First-principles data

## pristine Ge(100) in the p(2×2) buckled-dimer reconstruction after an uptake of 6.3 Cl atoms nm⁻², recoil ejection of Cl from the surface, T = 0 K, cell area A = 1.28 nm², outward recoil ⊥ surface, outermost Cl bound to 1 surface Ge
PBEsol on r²SCAN geometries results
remark: the same calculation in r2SCAN missed its lab check on differences between elements' cohesive energies
rigid dissociation energy for loss of neutral Cl (no atoms relaxed): 3.77 eV

## fluorinated α-Al2O3(0001), with 15.3 bridging F per nm², then modified (O replaced by 2 F: 2.9 per nm²), recoil ejection of AlF from the surface, whole AlF group kicked along the outward surface normal, 5 Al–F bonds to the surface, group's Al atom 1.35 Å below the topmost atom, 1.37 nm² cell, 0 K
HSE06 on r²SCAN geometries results
remark: not checked against measurements
energy cost of removing a neutral AlF group with both fragment and surface held rigid: 13.99 eV

## monolayer of MoS2, then modified (S replaced by 2 O: 5.7 per nm²), recoil ejection of Mo from the surface, Mo pushed directly away from the surface along its normal, 3 Mo-S and 3 Mo-O bonds holding it, 3.67 Å beneath the uppermost atom, 1.40 nm² cell at 0 K
RPBE on r²SCAN geometries results
remark: not checked against measurements
rigid dissociation energy for loss of neutral Mo (no atoms relaxed): 12.28 eV

## dimerized Si0.5Ge0.5(100) (2×1) precovered with one H per dimer atom and loaded with an additional 3.3 HCl per nm², recoil ejection of SiHCl from the surface, whole SiHCl group kicked along the outward surface normal, 2 Si–Ge bonds to the surface, group's Si atom 3.49 Å below the topmost atom, 1.22 nm² cell, 0 K
PBEsol on r²SCAN geometries results
remark: not checked against measurements
energy cost of removing a neutral SiHCl group with both fragment and surface held rigid: 3.95 eV

## amorphous HfO2 with 6.7 OH per nm², then modified (OH replaced by Br: 0.8 per nm²), recoil ejection of Br from the surface, kick along the outward normal to the Br atom, which has 1 Br-Hf bond to the surface and is outermost, 1.19 nm² cell at 0 K
RPBE on r²SCAN geometries results
remark: not checked against measurements; a learned potential made the glass
rigid dissociation energy for loss of neutral Br (no atoms relaxed): 4.76 eV

## initially bare Cu(111), then modified (added Br: 4.6 per nm²), recoil ejection of CuBr from the surface, kick along the outward normal to the group CuBr as a whole with ligands that it shared with its neighbours, which has 9 Cu-Cu and 2 Br-Cu bonds to the surface and whose Cu lies 2.02 Å below the highest atom, 0.66 nm² cell at 0 K
r²SCAN+rVV10 on r²SCAN geometries results
remark: the same calculation in r2SCAN missed its lab check on differences between elements' cohesive energies
energy cost of removing a neutral CuBr group with both fragment and surface held rigid: 5.31 eV

## Si(100)-(2×1), with one H on each dimer atom, then modified (added HF: 3.4 per nm²), recoil ejection of H from the surface, kick along the outward normal to the H atom, which has 1 H-Si bond to the surface and lies 1.92 Å below the highest atom, 1.18 nm² cell at 0 K
HSE06 on r²SCAN geometries results
remark: the same calculation in r2SCAN missed its lab check on differences between elements' cohesive energies
rigid dissociation energy for loss of neutral H (no atoms relaxed): 3.49 eV

## bare Mo(211), recoil ejection of Mo from the surface, kick along the outward normal to the Mo atom, which has 12 Mo-Mo bonds to the surface and lies 1.05 Å below the highest atom, 0.97 nm² cell at 0 K
RPBE on r²SCAN geometries results
remark: the same calculation in r2SCAN missed its lab check on differences between elements' cohesive energies
rigid dissociation energy for loss of neutral Mo (no atoms relaxed): 7.93 eV